Li<sub>2</sub>FeO<sub>2</sub> (C2/m, no. 12) was studied in r2SCAN+U, where its magnetic moment equals 0.0 μB per atom.

Within r2SCAN+U, Mg<sub>2</sub>HfV<sub>2</sub>O<sub>6</sub> (Pnma, no. 62) is found to have a calculated least direct gap of 3.00 eV.

tapiolite-(Mn) (manganese(II) tantalate) was studied in r2SCANh, where its calculated band gap equals 2.8 eV.

RbCuZnS<sub>2</sub> (I-4m2, no. 119) was studied in r2SCAN+rVV10, where its density equals 4.51 g/cm³, its energy above competing phases equals 11 meV/atom and its cohesive energy equals 3.48 eV/atom. Experiment gives RbCuZnS2 (tetragonal) a density of 4.34 g/cm³ (calculated from X-ray cell).

Fe<sub>4</sub>GaSb (P-62m, no. 189) was studied in r²SCAN, where its magnetic moment equals 1.7 μB per atom.

BaLaPd<sub>2</sub> (Amm2, no. 38) was studied in r²SCAN, where its formation energy equals -0.7 eV per atom.

Cs3SbO4 (Pnma) was studied in r²SCAN, where its bulk modulus equals 28 GPa.

Within r²SCAN, MoSi2-type HfPd<sub>2</sub>(103) is found to have a surface energy of 1.9 J/m².

Within r²SCAN, Ni<sub>2</sub>RuRe<sub>3</sub>O<sub>11</sub>F (P-1, no. 2) is found to have a shear modulus of 100 GPa and a Young's modulus of 257 GPa.

Within PBEsol, CaScS2 (R-3m) is found to have a formation energy of -2.1 eV per atom.

Within r²SCAN, LiZr<sub>2</sub>Ta<sub>2</sub>C<sub>3</sub>O<sub>2</sub> (R-3m, no. 166) is found to have a shear modulus of 110 GPa and a Young's modulus of 277 GPa.

AgTaF<sub>8</sub> (Cmmm, no. 65) was studied in r2SCAN+rVV10, where its density equals 5.62 g/cm³, its energy above competing phases equals 39 meV/atom and its cohesive energy equals 4.38 eV/atom.

Within r2SCAN+rVV10, Cs3Bi2Cu3O6 (R-3m) is found to have a formation energy of -1.1 eV per atom.

Sc<sub>2</sub>ZrCo (Pnma, no. 62) was studied in r²SCAN, where its volume equals 20 Å³ per atom.

Within band alignment in G0W0 (on r2SCAN's bands), Lu<sub>2</sub>YO<sub>3</sub>(OH)Se(0001) (R-3m, no. 166) is found to have an ionisation energy by G0W0 at the most stable face of 3.18 eV and an electron affinity by G0W0 of -0.56 eV.

Within the study of a defect in HSE06 (with r2SCAN's lattice and size correction), P on S's site in ZnBeS2 (I-42d) is found to have a defect's donor level by HSE06, below the conduction-band bottom of 3.25 eV, a defect's acceptor level by HSE06, above the valence-band top of 1.19 eV and a defect's deepest level by HSE06, from the nearer band edge of 1.19 eV.

Cs<sub>2</sub>Mg<sub>8</sub>SbAs<sub>5</sub> (P4/mmm, no. 123) was studied in HSE06, where its calculated band gap with spin-orbit coupling equals 1.45 eV.

Mn<sub>5</sub>GaN<sub>2</sub> (Cmmm, no. 65) was studied in r²SCAN, where its volume equals 12 Å³ per atom.

Within r²SCAN, CsLiB<sub>2</sub>C<sub>14</sub> (Pmma, no. 51) is found to have a volume of 12 Å³ per atom.

Within r²SCAN, NbMnCo3Si (R3m) is found to have a magnetic moment of 1.1 μB per atom.

Within r2SCAN+rVV10, Mg2InAsTe2 (Cmc21) is found to have a bulk modulus of 43 GPa.

Within r²SCAN, VGaB (Cmcm, no. 63) is found to have a density of 6.65 g/cm³, an energy above competing phases of 176 meV/atom, a cohesive energy of 4.99 eV/atom and a states at Fermi level of 0.45 per eV per atom.

Mg<sub>2</sub>HfTiO<sub>6</sub> (R3, no. 146) was studied in r2SCAN+U, where its calculated band gap equals 4.2 eV.

Cs<sub>2</sub>Ge<sub>2</sub>Se<sub>5</sub> (P-43m, no. 215) was studied in an optimally tuned hybrid (PBE-based), where its tuned share of exact exchange at short range equals 39.3 % and its spread of the Wannier function that it's tuned on equals 2.57 Å².